First-principles data

| compound | system | method | remark | log10 of the rate per bond in s⁻¹ (in equilibrium with the gas at 1 bar, 400 °C) | log10 of the rate per bond in s⁻¹ (in equilibrium with the gas at 1 bar, 900 °C) |
|---|---|---|---|---|---|
| amorphous LaAlO3 | reaction La-O + CH3OH → La-OCH3 + H-O of one molecule with one La-O bond, at one 2.33 Å bond picked as typical, with the attacked La bonded to 7 O, and the leaving O to 1 Al and 2 La at angles of 98° and 131° to the bond | transition-state theory on r²SCAN+rVV10 | not checked against measurements; a learned potential made the glass; other bonds change too; the search is unsure in glasses with a metal; the attacked bond doesn't fully break; includes a lasting rearrangement of the glass; a higher saddle may lie on the way; no tunnelling or back reaction | -11.1 | -5.2 |
| amorphous GeSe | reaction Ge-Ge + H2O → Ge-OH + H-Ge of one molecule with one Ge-Ge bond, at one 2.56 Å bond picked as typical, with the attacked Ge bonded to 1 Se and 2 Ge, and the leaving Ge to 1 Se and 3 Ge at angles of 98°, 128° and 132° to the bond | transition-state theory on r²SCAN+rVV10 | not checked against measurements; a learned potential made the glass; other bonds change too; the attacked bond doesn't fully break; includes a lasting rearrangement of the glass; no tunnelling or back reaction | -6.4 | -1.3 |